DFT results

1. bare Al(111) surface, ordered monolayer of the phosphonic acid C11H23O3P (R-PO(OH)2 → RPO3H* + ½ H2, R = undec-10-enyl), 4.84 molecules per square nanometre, with 1 in the computational cell: rev-vdW-DF2 (remark: not checked against measurements) substrate workfunction (WF) before SAM deposition 4.32 eV
2. hydroxylated m-ZrO2(-111) slab with 4.5 bridge-bonded OH per nm² of surface, N atom (bonded to 2 C and Si; accepting an H bond from O) of intact adsorbed SiH2(NEt2)2, surface coverage 0.75 nm⁻²: HSE06 ΔSCF on r2SCAN+rVV10 geometries (remark: its lab check passed, but had no case like this; a bond of the surface opens) N 1s binding energy (referenced to the vacuum level of the adsorbate-free surface, calibrated to one measured line) 402.90 eV
3. hexagonal molybdenum phosphide MoP (P-6m2), Zn replacing P (Zn(P)): DFT-r2SCAN QTAIM atomic charge q(Zn) -0.16 e, Zn site moment, m(Zn) 0 μ_B, V_rel 2.1 Å³, nearest Zn–Mo separation 2.53 Å, nearest Zn–P separation 3.13 Å
4. Pt2Si (I4/mmm), free-standing 1.29 nm thick (001) film, 9 atomic layers, both faces Si-terminated: DFT-r2SCAN g(EF), electronic density of states per atom at the Fermi level 0.268 states/(eV atom)
5. wurtzite GaN (P6_3mc), Zn replacing Ga paired with Si replacing Ga (Zn(Ga)–Si(Ga)), charge 0, atom: Si with 4 N at 1.74 to 1.79 Å, part of the defect: DFT-r2SCAN ground-state partial charge on silicon from Bader analysis 3.04 e
6. Al on In's site with added F near the interface of amorphous HfO2 on amorphous In2O3, 3.0 Å into the amorphous In2O3 from interface 1: DFT-r2SCAN (remark: one site in one model; not checked against measurements) energy required to remove the F atom to a free neutral atom at fixed defect charge +1 3.99 eV, energy required to remove the F atom to a free neutral atom at fixed defect charge 0 3.45 eV, F binding energy with EF at the valence band edge of a-In2O3 (free-atom reference, positive = bound) 2.85 eV
7. bilayer of SnSSe (S-Sn-Se from the bottom) on GaSe sliding from AbbA BcA to AbbA CaB stacking, stacking listed bottom to top, anions in uppercase, layers strained to a common in-plane lattice constant: r2SCAN+rVV10 (remark: not checked against measurements) interlayer binding energy (in AbbA BcA stacking) 15.38 meV/Å², sliding barrier out of AbbA BcA stacking 19.24 meV per unit cell, sliding barrier per area (out of AbbA BcA stacking) 1.585 meV/Å², sliding barrier out of AbbA CaB stacking 12.29 meV per unit cell
8. amorphous In-Ga-Zn-O (In:Ga:Zn = 4:2:3), O atom (neighbours Ga at 1.86 Å (which has 3 O), Zn at 2.04 Å (4 O), In at 2.21 Å (5 O), In at 2.29 Å (6 O); 3.42 Å from the defect) at an O vacancy holding one H (charge 0; as H on metal; the missing O was bonded to 1 In, 1 Ga and 2 Zn; nearest metals Zn at 1.8 Å, Ga at 1.9 Å, Zn at 2.1 Å, In at 2.6 Å and Zn at 3.3 Å): HSE06 on r2SCAN geometries (remark: a learned potential made the glass; it may ionize in a larger cell; this form is never the stable one in HSE06) s-projected atomic spin population (PAW sphere) 0.011 electrons, on-site p spin magnetisation within the PAW radius 0.038 electrons
9. HfZrO4 (Pc), Al on Hf's site next to Al on Zr's site, polar orthorhombic phase, Hf and Zr in alternate (001) planes, charge -1, spin 1/2, about C1 symmetry: r2SCAN on HSE06 geometries (remark: this charge is never the stable one) total aluminum spin population -0.01 electrons, total hafnium spin population -0.01 electrons, total oxygen spin population 1.03 electrons, total zirconium spin population -0.01 electrons
10. the gas-phase protolysis MoOCl4 + PH3 → MoO(PH2)Cl3 + HCl: ωB97X-D3(BJ) entropy change of the reaction at 298 K and 1 bar 0.5 J/(mol K), change in zero-point energy on reaction 0.3 kJ/mol
11. Ir(111) clean surface, reaction Ti(NMe2)4 → Ti(NMe2)3* + NMe2* (dissociative adsorption), 1.02 nm² slab cell: transition-state theory on rev-vdW-DF2//r2SCAN+rVV10 (remark: r2SCAN+rVV10 missed its lab check on barriers; crowded by its periodic images; the saddle may be that of another motion) log k (base 10, s⁻¹) referenced to the adsorbed state, T = 100 °C 5.8, log k (base 10, s⁻¹) referenced to the adsorbed state, T = 200 °C 7.5, log k (base 10, s⁻¹) referenced to the adsorbed state, T = 300 °C 8.6, log k (base 10, s⁻¹) referenced to the adsorbed state, T = 400 °C 9.4
12. quartz-type GeO2, Mg replacing Ge (Mg(Ge)), charge +2, spin 2, about C1 symmetry, nucleus: O with 1 Ge at 1.82 Å and 1 Mg at 2.13 Å, 3.07 Å from the atom with the most spin, mean of 3 alike: PBEsol on HSE06 geometries (remark: a lower, rearranged state exists; the ground state is unsure; another electronic state than HSE06's) isotropic ¹⁷O HFCC -6.99 MHz, ¹⁷O anisotropic HFCC A_aniso (A∥ = A_iso + 2A_aniso) -22.2 MHz, oxygen-17 quadrupole coupling constant (QCC) -8.05 MHz, spin density integrated over the atom's Voronoi cell 0.754 electrons